titanium carbide on a CdZnTe2(001) substrate | r2SCAN meta-GGA | interface energy 1.23 J/m²
tetragonal tellurium dioxide (101) with an orthorhombic ruthenium diboride (001) overlayer | r2SCAN+rVV10 | shortest distance across 2.03 Å | interface dipole -1.16 eV
Fm-3m TaN(100) on P-3m1 BaMg2Sb2(10-11) | r2SCAN+rVV10 | shortest distance across 2.19 Å | interface dipole 0.34 eV
cubic zinc selenide (110) with a tetragonal BaNb4O6(001) overlayer | r2SCAN+rVV10 (remark: this method failed a lab check: work of separation) | work of separation 0.56 J/m²
I4/mmm MoSi2(001) on Pnma SrY2O4(001) | r2SCAN+rVV10 with HSE06 band edges (remark: this method failed a lab check: a barrier's change between two metals on one substrate) | electron barrier 1.74 eV | hole barrier 3.56 eV
antifluorite magnesium silicide (110) with a tetragonal silver indium selenide (101) overlayer | r2SCAN+rVV10 | work of separation 1.00 J/m² | shortest distance across 2.39 Å | interface dipole 0.82 eV
amorphous B0.7Sc0.3O0.91N0.39 on GaN | r2SCAN with hybrid band edges (remark: a learned potential made the glass) | hole barrier 0.135 eV
MgIr2 on a 6H-SiC(000-1) substrate | r2SCAN meta-GGA | interface energy 0.88 J/m²
In0.125Ga0.875P0.875Sb0.125/gallium arsenide heterojunction grown on GaAs(001) | HSE06 + spin-orbit coupling | electron barrier from the first layer into the second -0.252 eV | hole barrier from the first layer into the second -0.109 eV | calculated first layer's gap 1.665 eV | calculated second layer's gap 1.304 eV
Pmn21 Cu2MgSiSe4(110) on P63mc AlN(10-10) | r2SCAN+rVV10 with HSE06 band edges | valence offset (film less substrate) 2.19 eV | conduction offset (film less substrate) -1.34 eV
InxGa1−xAs (x = 0.3125)/In0.5Al0.1875Ga0.3125As heterojunction grown on InP(001) | HSE06 + spin-orbit coupling | electron barrier from the first layer into the second 0.172 eV | hole barrier from the first layer into the second 0.170 eV | calculated first layer's gap 0.589 eV | calculated second layer's gap 0.931 eV
cubic AuZn(111)/hexagonal boron nitride (0001) stack | r2SCAN+rVV10 with HSE06 band edges (remark: this method failed a lab check: a barrier's change between two metals on one substrate) | electron barrier 2.64 eV | hole barrier 2.87 eV
P-6m2 NbN(10-10) on P-3m1 TiS2(0001) | r2SCAN+rVV10 (remark: this method failed a lab check: work of separation) | work of separation 0.47 J/m²
trigonal lanthanum oxysulfide (0001) with a fcc thorium(111) overlayer | r2SCAN+rVV10 | shortest distance across 2.38 Å | interface dipole 1.59 eV
P63/mmc Ti2AlN(0001) on P-3m1 HfSe2(0001) | r2SCAN+rVV10 (remark: this method failed a lab check: work of separation) | work of separation 1.93 J/m²
Hg0.0625Cd0.5Mg0.4375S0.125Se0.75Te0.125/In0.0625Ga0.9375As0.6875Sb0.3125 heterojunction grown on GaAs0.375Sb0.625(110) | HSE06 + spin-orbit coupling | hole barrier from the first layer into the second -1.262 eV | calculated first layer's gap 1.841 eV | calculated second layer's gap 0.392 eV
rock-salt magnesium oxide (100) with a B2 ErMg(100) overlayer | r2SCAN+rVV10 | shortest distance across 2.43 Å | interface dipole 1.89 eV
thorium dioxide (110) (fluorite type)–titanium(0001) interface | r2SCAN+rVV10 (remark: this method failed a lab check: a work of adhesion's change between two substrates) | work of separation 1.87 J/m² | work of adhesion (at most twice the metal's surface energy) 1.87 J/m² | contact angle 103 degrees
Pm-3m NbRh3(110) on Pna21 ZnSiN2(010) | r2SCAN+rVV10 with HSE06 band edges (remark: this method failed a lab check: a barrier's change between two metals on one substrate) | electron barrier 2.60 eV | hole barrier 2.28 eV
rocksaline MgMoN2(0001) with a cubic LaMg(111) overlayer | r2SCAN+rVV10 (remark: this method failed a lab check: work of separation) | work of separation 2.95 J/m²
BeCo on ZnO(0001) | r2SCAN with HSE06 band edges (remark: this method failed its lab check) | electron barrier -1.10 eV | hole barrier 3.60 eV
In0.25Ga0.75As0.5Sb0.5/AlAs1−xSbx (x = 0.5625) heterojunction grown on GaSb(001) | HSE06 + spin-orbit coupling | electron barrier from the first layer into the second 0.642 eV | hole barrier from the first layer into the second 0.414 eV | calculated first layer's gap 0.246 eV | calculated second layer's gap 1.303 eV
Nb5Sb4 on a germanium(111) substrate | r2SCAN meta-GGA | interface energy 0.94 J/m²
Sb_Si substitutional impurity at the ZrSi2(010)∥Si(001) interface, 1.69×10¹⁴ cm⁻² | r2SCAN meta-GGA (remark: the contact is strongly strained; an idealized interface; this method failed its lab check) | segregation energy (from the interior of Si) -0.63 eV | segregation energy (from the interior of ZrSi2) 0.42 eV | partition energy (inside ZrSi2 less inside Si) -1.05 eV
I4/mmm WSi2(001) on Fm-3m GeTe(100) | r2SCAN+rVV10 | shortest distance across 2.42 Å | interface dipole 0.27 eV
calcium fluoride (110) (fluorite type)–thallium(0001) interface | r2SCAN+rVV10 (remark: this method failed a lab check: a work of adhesion's change between two substrates) | work of separation 0.39 J/m² | work of adhesion (at most twice the metal's surface energy) 0.39 J/m² | contact angle 99 degrees
amorphous Ca2Ga2O5 in contact with silicon | r2SCAN with hybrid band edges (remark: a learned potential made the glass; this method failed its lab check) | electron barrier 0.701 eV | hole barrier 3.503 eV
crystalline Zr3ScN4/amorphous alumina gate stack, with 7 interfacial O atoms per nm² | r2SCAN meta-GGA (remark: a learned potential made the glass; this method failed its lab check) | effective work function 5.220 eV
monolayer PtSe2 on Nb2CS2 | r2SCAN+rVV10 with HSE06 band edges (remark: this method failed a lab check: a barrier's change between two contacts, against spectra) | electron barrier 1.335 eV | hole barrier 0.406 eV
rhombohedral RbNdO2(10-14) with a tetragonal copper dialuminide (211) overlayer | r2SCAN+rVV10 (remark: this method failed a lab check: work of separation) | work of separation 1.03 J/m²
ZrZn2 on AlN(0001) | r2SCAN with HSE06 band edges (remark: this method failed its lab check) | electron barrier 2.14 eV | hole barrier 3.46 eV
largely disordered Ru3Lu/amorphous hafnium oxide gate stack, with 2 interfacial O atoms per nm² | r2SCAN meta-GGA (remark: a learned potential made the glass) | work function of the parted electrode 3.808 eV | unrelaxed work of separation 4.124 J/m²